Relaxed structures from a DFT study of a C vacancy near the interface of Al2O3 on 4H-SiC(0001)

They can include metastable forms and reference structures, such as a clean host or a free molecule. Learned potentials proposed many of the starting structures, and made any amorphous part.

A periodic cell (Al50C74H4O81Si75, charge +2), relaxed in r2SCAN:
284
Lattice="11.0974 0 0 -0.4268 11.0892 0 0.2194 0.2714 24.2736" pbc="T T T"
C 8.174 0.809 0.116
C 10.315 3.091 0.226
C 7.308 3.756 0.219
C 4.275 4.445 0.175
C 6.477 6.662 0.234
C 0.432 8.211 0.207
C 5.582 9.636 0.179
C 0.052 0.101 0.278
C 5.173 1.529 0.3
C 3.426 7.514 0.278
C 8.672 8.922 0.264
C 2.583 10.483 0.279
C 2.205 2.344 0.363
C 1.284 5.243 0.381
C 9.451 5.987 0.426
Si 6.481 0.277 0.793
Si 8.598 2.531 0.791
Si 5.603 3.281 0.84
Si 4.734 6.193 0.769
Si 6.885 8.408 0.789
Si 8.994 10.696 0.842
Si 0.449 1.853 0.869
Si 7.724 5.457 0.906
Si 1.698 7.021 0.864
Si 3.921 9.214 0.892
Si 0.866 9.907 0.868
Si 3.491 1.085 0.961
Si 2.631 4.063 0.995
Si 9.907 7.705 0.985
Si 10.696 4.751 1.055
C 6.465 0.314 2.715
C 8.593 2.539 2.726
C 5.6 3.286 2.75
C 4.732 6.237 2.709
C 6.903 8.451 2.71
C 9.015 10.686 2.741
C 3.478 1.081 2.803
C 0.481 1.828 2.759
C 2.613 4.041 2.843
C 7.728 5.486 2.795
C 1.745 6.98 2.769
C 9.876 7.719 2.837
C 3.89 9.217 2.765
C 0.91 9.945 2.759
C 10.709 4.759 2.885
Si 5.185 7.959 3.349
Si 1.756 0.594 3.369
Si 9.863 1.32 3.378
Si 6.887 2.044 3.359
Si 3.911 2.811 3.422
Si 0.905 3.533 3.449
Si 8.991 4.25 3.433
Si 6.016 5.011 3.389
Si 3.043 5.775 3.409
Si 8.156 7.219 3.403
Si 2.186 8.706 3.382
Si 10.29 9.459 3.388
Si 7.309 10.177 3.361
Si 4.34 10.927 3.391
Si 0.056 6.495 3.453
C 1.766 0.619 5.239
C 9.865 1.321 5.284
C 6.879 2.048 5.276
C 3.903 2.811 5.311
C 0.907 3.544 5.329
C 9.004 4.265 5.327
C 6.022 5.018 5.298
C 3.041 5.768 5.31
C 0.054 6.496 5.335
C 8.159 7.23 5.304
C 5.181 7.963 5.266
C 2.191 8.712 5.273
C 10.294 9.465 5.273
C 7.301 10.177 5.266
C 4.323 10.927 5.285
Si 0.919 9.986 5.808
Si 6.455 0.321 5.899
Si 3.47 1.082 5.886
Si 0.478 1.817 5.898
Si 8.576 2.54 5.921
Si 5.614 3.292 5.917
Si 2.616 4.04 5.932
Si 10.716 4.768 5.945
Si 7.731 5.507 5.931
Si 4.749 6.249 5.923
Si 1.76 6.995 5.924
Si 9.869 7.739 5.907
Si 6.879 8.46 5.913
Si 3.902 9.193 5.889
Si 9.002 10.68 5.886
C 0.937 10.044 7.636
C 6.443 0.311 7.795
C 3.476 1.09 7.78
C 0.476 1.823 7.791
C 8.572 2.536 7.821
C 5.616 3.293 7.816
C 2.609 4.041 7.833
C 10.716 4.769 7.845
C 7.748 5.516 7.829
C 4.744 6.246 7.829
C 1.751 7.001 7.831
C 9.882 7.751 7.805
C 6.878 8.455 7.82
C 3.898 9.186 7.795
C 8.993 10.671 7.78
Si 11.13 0.096 8.327
Si 0.51 8.353 8.288
Si 2.639 10.454 8.346
Si 8.137 0.8 8.424
Si 5.182 1.56 8.415
Si 2.188 2.301 8.423
Si 10.282 3.025 8.432
Si 4.327 4.512 8.447
Si 3.451 7.468 8.449
Si 8.589 8.941 8.44
Si 5.598 9.677 8.45
Si 7.316 3.796 8.461
Si 1.321 5.269 8.466
Si 9.457 6.03 8.457
Si 6.456 6.728 8.459
C 10.72 11.032 10.237
C 8.118 0.756 10.332
C 5.149 1.52 10.294
C 2.184 2.257 10.337
C 10.282 2.943 10.327
Si 0.828 9.587 10.252
C 2.558 10.346 10.286
C 7.318 3.781 10.394
C 4.317 4.474 10.356
C 1.306 5.212 10.398
C 9.479 6.007 10.352
C 6.446 6.702 10.351
C 3.393 7.437 10.371
C 8.62 8.897 10.351
C 5.573 9.644 10.376
Si 3.442 1.009 10.932
Si 0.489 1.682 10.88
Si 8.558 2.477 10.895
Si 5.603 3.236 10.944
Si 3.851 9.152 10.939
Si 9.002 10.633 10.884
Si 6.395 0.286 10.981
Si 2.62 3.966 10.962
Si 10.678 4.682 10.966
Si 4.748 6.202 10.962
Si 6.852 8.408 11.026
Si 7.755 5.531 11.056
Si 1.798 6.82 11.131
Si 9.783 7.652 11.144
O 0.488 8.057 11.205
H 0.508 1.581 12.356
O 10.545 4.676 12.546
H 4.73 6.193 12.452
O 9.127 10.725 12.53
O 6.207 0.369 12.621
O 3.585 1.074 12.6
O 8.454 2.395 12.56
O 5.585 3.122 12.625
O 2.767 3.935 12.643
O 6.852 8.3 12.628
O 3.686 9.244 12.601
O 7.931 5.712 12.682
O 2.014 6.723 12.746
O 9.606 7.872 12.752
Al 3.966 2.789 13.554
Al 7.986 7.395 13.634
Al 4.306 10.917 13.599
Al 6.926 2.293 13.706
Al 9.348 4.081 13.692
Al 2.384 8.418 13.716
Al 9.959 9.492 13.73
Al 9.552 1.071 13.768
O 0.721 9.218 13.905
Al 2.613 5.337 13.974
O 10.346 2.617 14.13
O 10.353 11.107 14.54
O 7.958 1.009 14.605
O 5.004 1.695 14.591
O 7.713 3.728 14.576
O 3.951 4.283 14.748
O 8.607 8.907 14.706
O 2.878 10.08 14.689
O 1.982 1.543 14.83
O 3.042 7.047 14.783
Al 1.06 10.889 14.788
O 1.281 4.51 14.961
Al 0.726 2.743 15.059
O 9.727 5.204 15.056
O 5.293 10.337 15.157
O 7.567 6.787 15.295
Al 7.896 5.09 15.751
Al 6.736 11.159 15.82
Al 0.124 5.485 15.925
Al 3.962 9.559 16.121
Al 4.743 1.364 16.295
O 0.896 7 16.345
Al 8.106 8.369 16.32
Al 4.435 4.374 16.444
Al 2.878 7.153 16.522
O 10.996 2.377 16.647
O 0.601 10.501 16.586
O 6.226 4.361 16.752
O 6.411 1.401 16.867
O 4.571 7.958 16.878
Al 0.372 8.589 16.936
O 2.341 8.828 16.936
O 7.389 10.021 16.98
O 4.032 2.757 17.148
O 3.571 11.058 17.058
O 9.69 8.464 17.205
O 8.863 5.036 17.331
O 3.208 5.515 17.267
Al 0.241 0.861 17.482
O 0.349 4.775 17.604
Al 6.87 2.939 17.711
Al 10.054 3.574 17.75
O 7.289 7.43 17.771
Al 2.015 10.461 17.815
O 8.552 2.593 18.045
O 1.867 1.064 18.252
Al 5.633 7.761 18.289
Al 8.621 6.425 18.4
Al 1.877 5.128 18.459
Al 3.259 2.104 18.606
O 9.699 11.223 18.552
O 0.548 8.984 18.701
Al 7.099 10.316 18.744
O 5.525 9.478 18.921
Al 9.86 9.058 19.08
O 2.347 3.529 19.216
O 10.612 2.678 19.256
Al 9.17 1.471 19.39
O 6.155 3.452 19.353
O 9.796 7.21 19.441
O 2.656 10.02 19.368
O 4.587 1.181 19.482
O 7.367 0.833 19.554
O 5.343 6.445 19.558
O 1.705 6.433 19.68
O 8.156 9.296 19.661
Al 4.282 10.46 19.699
O 8.115 5.473 19.8
Al 1.798 8.418 19.876
Al 6.452 5.098 19.982
Al 0.975 2.852 20.157
Al 5.919 2.044 20.462
O 3.402 8.156 20.607
O 10.198 9.687 20.945
O 1.527 1.358 20.999
Al 9.426 6.272 20.953
Al 4.42 6.909 21.116
O 9.628 1.157 21.186
O 0.674 4.203 21.205
Al 1.508 5.823 21.45
Al 11.161 0.253 21.477
O 1.37 9.095 21.54
Al 8.506 9.186 21.456
O 4.513 10.346 21.453
O 4.425 2.567 21.595
O 3.412 5.479 21.611
O 11.029 6.853 21.734
O 8.288 7.392 21.739
O 7.21 2.352 21.79
O 6.426 5.146 21.811
O 5.744 7.9 21.864
O 9.248 4.697 22.031
O 7.272 10.382 21.979
Al 2.982 1.455 22.117
Al 3.026 9.353 22.066
Al 8.272 0.963 22.379
Al 7.655 3.962 22.533
Al 0 8.516 22.545
Al 5.76 9.619 22.496
Al 3.947 4.074 22.619
Al 6.882 6.79 22.587
Al 10.839 4.221 22.753
O 2.748 10.978 23.028
O 0.396 0.393 23.125
O 3.523 8.03 23.114
O 9.376 9.167 23.123
O 2.596 2.838 23.158
O 1.223 5.274 23.23
H 5.378 1.799 23.48
H 9.717 6.303 23.613

A periodic cell (Al50C74H4O81Si75, charge +2), relaxed in r2SCAN:
284
Lattice="11.0974 0 0 -0.4268 11.0892 0 0.2194 0.2714 24.2736" pbc="T T T"
C 8.165 0.778 0.122
C 10.312 3.059 0.218
C 7.302 3.728 0.213
C 4.268 4.419 0.171
C 6.471 6.637 0.224
C 0.426 8.188 0.204
C 5.574 9.608 0.179
C 0.045 0.07 0.293
C 5.161 1.497 0.309
C 3.417 7.49 0.274
C 8.665 8.895 0.256
C 2.576 10.455 0.286
C 2.2 2.316 0.372
C 1.278 5.214 0.371
C 9.446 5.96 0.425
Si 6.472 0.246 0.796
Si 8.593 2.501 0.787
Si 5.594 3.251 0.832
Si 4.726 6.168 0.757
Si 6.879 8.38 0.785
Si 8.986 10.663 0.85
Si 0.444 1.82 0.876
Si 7.717 5.431 0.898
Si 1.689 6.995 0.858
Si 3.911 9.185 0.894
Si 0.859 9.876 0.88
Si 3.478 1.053 0.976
Si 2.624 4.035 0.993
Si 10.69 4.72 1.046
Si 9.901 7.68 0.98
C 6.454 0.279 2.721
C 8.585 2.502 2.726
C 5.588 3.251 2.744
C 4.719 6.206 2.703
C 6.893 8.419 2.713
C 3.457 1.041 2.823
C 0.474 1.783 2.776
C 2.602 4.006 2.842
C 7.718 5.454 2.79
C 1.733 6.948 2.771
C 9.867 7.688 2.841
C 3.876 9.184 2.772
C 0.898 9.905 2.775
C 9.007 10.648 2.754
C 10.702 4.722 2.881
Si 5.172 7.928 3.346
Si 1.74 0.539 3.406
Si 9.851 1.281 3.389
Si 6.876 2.01 3.355
Si 3.898 2.773 3.422
Si 0.895 3.49 3.448
Si 8.979 4.214 3.424
Si 6.002 4.977 3.375
Si 3.028 5.741 3.402
Si 8.148 7.186 3.402
Si 2.171 8.671 3.396
Si 10.282 9.422 3.409
Si 7.3 10.144 3.368
Si 4.329 10.893 3.399
Si 0.044 6.46 3.451
C 1.744 0.538 5.303
C 9.85 1.276 5.303
C 6.865 2.015 5.272
C 3.886 2.764 5.311
C 0.895 3.487 5.328
C 8.989 4.225 5.318
C 6.003 4.981 5.281
C 3.021 5.725 5.304
C 0.04 6.454 5.339
C 8.15 7.196 5.312
C 5.164 7.931 5.264
C 2.173 8.669 5.298
C 10.284 9.422 5.307
C 7.292 10.145 5.276
C 4.311 10.892 5.291
Si 6.443 0.291 5.9
Si 3.456 1.036 5.909
Si 0.462 1.762 5.925
Si 8.561 2.501 5.919
Si 5.596 3.256 5.906
Si 2.601 3.993 5.923
Si 10.704 4.716 5.925
Si 7.71 5.467 5.912
Si 4.73 6.212 5.9
Si 1.744 6.951 5.927
Si 9.862 7.701 5.926
Si 6.865 8.429 5.908
Si 3.887 9.164 5.896
Si 0.896 9.9 5.908
Si 8.989 10.637 5.92
C 6.43 0.291 7.793
C 3.452 1.043 7.799
C 0.462 1.756 7.818
C 8.555 2.499 7.822
C 5.594 3.263 7.807
C 2.595 3.99 7.82
C 10.706 4.713 7.811
C 7.718 5.48 7.809
C 4.721 6.208 7.793
C 1.747 6.94 7.84
C 9.874 7.706 7.845
C 6.858 8.43 7.807
C 3.877 9.167 7.796
C 0.904 9.906 7.813
C 8.982 10.621 7.826
Si 8.123 0.766 8.441
Si 5.162 1.534 8.415
Si 2.173 2.263 8.438
Si 10.267 2.98 8.427
Si 7.294 3.759 8.44
Si 4.303 4.484 8.43
Si 1.308 5.204 8.442
Si 9.445 5.973 8.4
Si 6.416 6.711 8.414
Si 3.46 7.447 8.423
Si 0.493 8.19 8.437
Si 5.576 9.662 8.434
Si 2.612 10.415 8.418
Si 10.693 11.116 8.416
Si 8.557 8.889 8.483
C 9.44 5.937 10.242
C 8.106 0.744 10.341
C 5.151 1.545 10.291
C 10.258 2.947 10.318
C 4.287 4.477 10.337
C 6.379 6.72 10.299
C 3.43 7.457 10.323
C 5.53 9.677 10.338
C 2.593 10.418 10.321
C 10.684 11.054 10.299
C 2.168 2.271 10.361
C 7.288 3.766 10.396
C 1.276 5.21 10.362
C 8.51 8.852 10.401
Si 0.458 1.72 10.901
Si 8.548 2.463 10.912
Si 5.573 3.249 10.938
Si 10.642 4.685 10.93
Si 7.695 5.533 10.866
Si 4.709 6.202 10.934
Si 1.771 6.906 10.931
Si 3.849 9.175 10.949
Si 0.912 9.897 10.882
Si 8.964 10.597 10.948
Si 6.382 0.299 10.978
Si 3.469 1.063 10.956
Si 2.593 3.996 10.968
Si 6.743 8.453 11.014
Si 9.264 7.407 11.336
O 8.114 6.292 12.327
H 0.482 1.655 12.373
H 4.689 6.205 12.427
O 10.442 4.712 12.508
O 0.852 9.567 12.469
O 6.182 0.364 12.61
O 3.615 1.13 12.629
O 8.466 2.377 12.572
O 5.571 3.18 12.606
O 1.709 6.988 12.55
O 6.76 8.463 12.629
O 3.741 9.257 12.594
O 9.072 10.725 12.574
O 2.742 4.016 12.653
O 9.739 7.985 12.773
Al 4.269 10.813 13.49
Al 3.959 2.824 13.604
Al 1.978 8.494 13.648
Al 9.577 1.056 13.748
Al 6.9 2.357 13.734
Al 7.965 7.706 13.669
Al 10.172 9.501 13.747
Al 9.461 4.035 13.765
Al 2.589 5.34 14.022
O 10.404 2.598 14.148
O 7.747 3.887 14.443
O 10.573 11.178 14.358
O 7.983 1.076 14.634
O 5.149 1.908 14.637
O 2.722 10.16 14.57
O 2.847 7.043 14.677
O 8.618 9.09 14.688
O 3.951 4.346 14.758
O 0.473 8.809 14.773
O 2.136 1.747 14.861
Al 1.158 11.116 14.924
O 1.263 4.551 14.993
Al 0.761 2.804 15.109
O 9.787 5.223 15.072
O 5.196 10.42 15.116
O 7.632 6.879 15.225
Al 7.951 5.177 15.717
Al 6.704 11.187 15.786
Al 0.142 5.51 16.023
Al 3.856 9.621 16.063
Al 4.763 1.409 16.277
Al 8.146 8.455 16.302
Al 4.475 4.409 16.444
Al 2.844 7.175 16.462
O 10.99 2.404 16.642
O 0.984 6.917 16.613
Al 0.389 8.646 16.623
O 0.606 10.741 16.628
O 6.284 4.383 16.717
O 4.541 7.995 16.801
O 2.326 8.905 16.813
O 6.425 1.401 16.893
O 7.363 10.047 16.944
O 3.492 11.132 16.994
O 4.089 2.802 17.166
O 9.72 8.493 17.15
O 8.899 5.088 17.308
O 3.262 5.547 17.251
Al 0.258 0.996 17.646
Al 6.876 2.956 17.714
O 0.363 4.724 17.664
O 7.294 7.456 17.712
Al 10.06 3.585 17.77
Al 1.948 10.471 17.85
O 8.559 2.643 18.108
Al 5.621 7.779 18.213
O 1.898 1.126 18.388
Al 1.907 5.182 18.438
Al 8.645 6.486 18.375
Al 3.32 2.144 18.62
O 0.597 9.077 18.598
O 9.68 11.207 18.566
Al 7.11 10.318 18.721
O 5.536 9.478 18.891
Al 9.912 9.106 18.999
O 10.696 2.561 19.194
O 2.407 3.579 19.224
O 2.705 10.005 19.338
Al 9.162 1.45 19.414
O 6.164 3.467 19.352
O 9.829 7.251 19.42
O 4.63 1.183 19.474
O 5.358 6.459 19.512
O 7.38 0.825 19.557
O 8.184 9.295 19.617
O 1.704 6.454 19.683
Al 4.311 10.463 19.693
O 8.138 5.507 19.763
Al 1.791 8.428 19.83
Al 6.476 5.121 19.956
Al 1.04 2.839 20.127
Al 5.931 2.052 20.463
O 3.395 8.146 20.599
Al 9.441 6.29 20.927
O 10.207 9.703 20.939
O 1.531 1.361 21.043
Al 4.423 6.898 21.072
O 9.63 1.175 21.204
O 0.665 4.187 21.172
Al 1.505 5.818 21.433
Al 8.518 9.181 21.414
Al 11.165 0.261 21.489
O 1.369 9.095 21.512
O 4.515 10.337 21.451
O 4.425 2.556 21.596
O 3.419 5.471 21.598
O 11.028 6.848 21.734
O 8.284 7.392 21.713
O 7.212 2.341 21.792
O 6.444 5.146 21.785
O 5.733 7.883 21.855
O 9.249 4.69 22.013
Al 3.026 9.329 22.048
O 7.274 10.365 21.964
Al 2.995 1.432 22.131
Al 8.267 0.945 22.383
Al 7.66 3.957 22.522
Al 0 8.523 22.528
Al 5.761 9.601 22.488
Al 3.936 4.063 22.611
Al 6.885 6.785 22.571
Al 10.84 4.192 22.73
O 2.75 10.951 23.038
O 0.386 0.34 23.143
O 3.509 8.021 23.117
O 9.368 9.145 23.115
O 2.602 2.812 23.171
O 1.224 5.243 23.216
H 5.356 1.759 23.488
H 9.717 6.279 23.61

A periodic cell (Al50C74H4O81Si75, charge +3, net moment 1 μB), relaxed in r2SCAN:
284
Lattice="11.0974 0 0 -0.4268 11.0892 0 0.2194 0.2714 24.2736" pbc="T T T"
C 8.177 0.791 0.12
C 10.318 3.073 0.221
C 7.308 3.742 0.206
C 4.274 4.442 0.172
C 6.473 6.654 0.219
C 0.422 8.2 0.199
C 5.572 9.628 0.178
C 0.053 0.095 0.263
C 5.171 1.52 0.31
C 3.413 7.523 0.285
C 8.667 8.906 0.254
C 2.567 10.489 0.271
C 2.21 2.342 0.362
C 1.276 5.228 0.359
C 9.45 5.972 0.421
Si 6.482 0.26 0.802
Si 8.6 2.514 0.789
Si 5.608 3.271 0.842
Si 4.738 6.185 0.772
Si 6.881 8.391 0.792
Si 0.459 1.843 0.884
Si 7.722 5.442 0.899
Si 1.694 7.008 0.872
Si 3.924 9.206 0.917
Si 0.87 9.871 0.886
Si 8.989 10.665 0.858
Si 3.493 1.076 0.985
Si 2.643 4.056 1
Si 9.903 7.685 0.985
Si 10.694 4.73 1.052
C 6.463 0.304 2.722
C 8.592 2.527 2.723
C 5.596 3.277 2.748
C 4.727 6.232 2.709
C 6.899 8.443 2.713
C 3.467 1.067 2.825
C 0.487 1.809 2.776
C 2.61 4.034 2.845
C 7.724 5.477 2.788
C 1.74 6.971 2.777
C 9.873 7.709 2.84
C 3.882 9.212 2.783
C 0.905 9.93 2.77
C 9.02 10.673 2.752
C 10.71 4.746 2.883
Si 1.751 0.565 3.413
Si 9.862 1.311 3.389
Si 6.887 2.036 3.363
Si 3.909 2.799 3.433
Si 8.988 4.24 3.43
Si 6.013 5.002 3.388
Si 3.04 5.766 3.418
Si 8.154 7.207 3.406
Si 5.182 7.952 3.361
Si 2.18 8.695 3.409
Si 10.29 9.442 3.414
Si 7.309 10.168 3.372
Si 4.341 10.921 3.413
Si 0.904 3.518 3.457
Si 0.05 6.481 3.458
C 1.754 0.568 5.307
C 9.864 1.316 5.292
C 6.876 2.046 5.274
C 3.897 2.795 5.317
C 0.908 3.524 5.335
C 9.001 4.259 5.319
C 6.016 5.011 5.288
C 3.037 5.759 5.317
C 0.052 6.485 5.34
C 8.156 7.224 5.307
C 5.173 7.961 5.27
C 2.183 8.701 5.305
C 10.294 9.451 5.306
C 7.304 10.176 5.274
C 4.323 10.924 5.298
Si 6.456 0.323 5.908
Si 3.467 1.067 5.919
Si 0.473 1.8 5.928
Si 8.573 2.538 5.924
Si 5.609 3.287 5.919
Si 2.616 4.027 5.937
Si 10.713 4.753 5.94
Si 7.723 5.499 5.923
Si 4.749 6.244 5.921
Si 1.755 6.982 5.937
Si 9.867 7.726 5.921
Si 6.874 8.458 5.912
Si 3.9 9.197 5.91
Si 0.904 9.931 5.915
Si 9.004 10.682 5.907
C 6.446 0.324 7.796
C 3.464 1.075 7.805
C 0.479 1.805 7.816
C 8.569 2.544 7.819
C 5.609 3.297 7.812
C 2.615 4.03 7.828
C 10.716 4.759 7.829
C 7.733 5.511 7.813
C 4.748 6.247 7.815
C 9.868 7.733 7.829
C 6.87 8.461 7.805
C 3.893 9.203 7.808
C 0.91 9.939 7.824
C 9.002 10.685 7.796
C 1.759 6.977 7.852
Si 8.137 0.818 8.434
Si 5.179 1.569 8.422
Si 2.19 2.305 8.443
Si 10.279 3.025 8.435
Si 4.326 4.52 8.448
Si 9.436 6.002 8.435
Si 3.481 7.482 8.435
Si 0.479 8.218 8.41
Si 8.568 8.965 8.421
Si 5.6 9.695 8.449
Si 2.624 10.446 8.426
Si 10.709 11.171 8.411
Si 7.308 3.8 8.462
Si 1.325 5.238 8.454
Si 6.455 6.736 8.45
C 8.118 0.81 10.331
C 5.173 1.578 10.295
C 10.268 3.014 10.319
C 9.46 6.022 10.312
C 6.453 6.737 10.339
C 3.46 7.495 10.329
C 8.568 8.977 10.302
C 2.616 10.447 10.328
C 10.703 11.147 10.293
C 2.192 2.316 10.361
C 7.316 3.823 10.389
C 4.322 4.517 10.356
C 1.311 5.241 10.37
C 5.588 9.693 10.359
Si 0.473 1.805 10.912
Si 8.553 2.526 10.911
Si 1.828 6.907 10.945
Si 0.926 10.045 10.931
Si 8.979 10.691 10.921
Si 6.407 0.332 10.982
Si 3.492 1.104 10.952
Si 5.613 3.286 10.953
Si 2.63 4.031 10.981
Si 10.678 4.74 10.972
Si 7.749 5.562 11.049
Si 4.762 6.242 10.962
Si 9.69 7.707 10.991
Si 6.841 8.45 11.009
Si 3.891 9.207 10.968
H 0.502 1.716 12.382
H 4.706 6.252 12.449
O 10.544 4.674 12.546
O 1.67 7.1 12.519
O 0.838 9.649 12.487
O 9.064 10.73 12.548
O 6.202 0.401 12.614
O 3.611 1.151 12.619
O 8.447 2.439 12.567
O 5.585 3.177 12.622
O 9.769 7.91 12.593
O 6.909 8.331 12.602
O 3.778 9.298 12.603
O 2.767 4.033 12.666
O 7.953 5.765 12.661
Al 4.279 10.864 13.516
Al 3.987 2.814 13.591
Al 8.043 7.417 13.6
Al 6.905 2.308 13.739
Al 9.362 4.059 13.704
Al 1.983 8.504 13.661
Al 10.146 9.435 13.705
Al 9.57 1.033 13.771
O 10.342 2.596 14.147
Al 2.597 5.253 14.1
O 10.515 11.115 14.38
O 7.968 0.998 14.608
O 5.101 1.806 14.616
O 7.722 3.743 14.58
O 8.689 8.874 14.613
O 2.704 10.135 14.571
O 2.832 6.978 14.663
O 0.468 8.771 14.74
O 3.959 4.276 14.792
O 2.064 1.69 14.867
Al 1.113 11.067 14.911
O 1.244 4.498 15.02
Al 0.701 2.762 15.102
O 9.742 5.212 15.053
O 5.184 10.377 15.118
O 7.584 6.796 15.253
Al 7.915 5.105 15.743
Al 6.688 11.143 15.78
Al 0.097 5.471 16.009
Al 3.841 9.58 16.054
Al 8.139 8.36 16.239
Al 4.74 1.358 16.279
Al 4.464 4.365 16.481
Al 2.823 7.132 16.451
O 0.959 6.873 16.596
Al 0.367 8.602 16.587
O 0.583 10.672 16.62
O 10.957 2.353 16.655
O 6.253 4.355 16.77
O 4.521 7.956 16.791
O 2.304 8.856 16.793
O 6.408 1.356 16.886
O 7.374 9.987 16.903
O 3.479 11.081 17.004
O 9.706 8.446 17.136
O 4.069 2.749 17.171
O 3.241 5.509 17.25
O 8.888 5.035 17.32
Al 0.241 0.927 17.613
Al 6.864 2.91 17.709
O 0.335 4.686 17.657
O 7.293 7.419 17.716
Al 10.037 3.541 17.774
Al 1.929 10.411 17.844
O 8.539 2.589 18.106
Al 5.621 7.746 18.181
O 1.869 1.064 18.386
Al 1.876 5.146 18.417
Al 8.642 6.448 18.366
Al 3.283 2.095 18.612
O 0.585 9.05 18.603
O 9.668 11.175 18.569
Al 7.115 10.278 18.687
O 5.537 9.444 18.876
Al 9.897 9.06 18.967
O 10.653 2.561 19.234
O 2.381 3.541 19.213
O 2.721 9.935 19.315
Al 9.152 1.42 19.414
O 6.163 3.43 19.357
O 9.824 7.222 19.415
O 4.603 1.157 19.486
O 5.351 6.428 19.493
O 7.363 0.78 19.56
O 8.182 9.272 19.613
O 1.693 6.421 19.667
Al 4.313 10.442 19.665
O 8.132 5.488 19.774
Al 1.775 8.4 19.826
Al 6.472 5.089 19.937
Al 1.017 2.824 20.127
Al 5.933 2.016 20.453
O 3.346 8.089 20.647
Al 9.436 6.276 20.92
O 1.534 1.348 21.043
Al 4.432 6.863 21.03
O 10.2 9.666 20.961
O 9.631 1.127 21.211
O 0.682 4.172 21.19
Al 1.519 5.805 21.412
Al 8.503 9.168 21.403
O 4.494 10.31 21.436
O 1.358 9.133 21.512
Al 10.75 11.318 21.472
O 4.437 2.544 21.607
O 3.425 5.455 21.596
O 11.038 6.84 21.73
O 8.288 7.381 21.725
O 7.216 2.322 21.792
O 6.433 5.128 21.781
O 5.715 7.86 21.848
O 9.252 4.684 22.018
Al 3.019 9.316 22.034
O 7.259 10.343 21.972
Al 3.003 1.44 22.117
Al 8.262 0.924 22.375
Al 7.66 3.945 22.507
Al -0.017 8.524 22.498
Al 5.741 9.581 22.48
Al 3.962 4.062 22.603
Al 6.877 6.771 22.559
Al 10.843 4.197 22.726
O 0.4 0.374 23.143
O 9.36 9.158 23.123
O 2.751 10.961 23.052
O 2.614 2.819 23.175
O 1.231 5.255 23.222
O 3.517 8.061 23.152
H 5.365 1.784 23.489
H 9.721 6.29 23.607
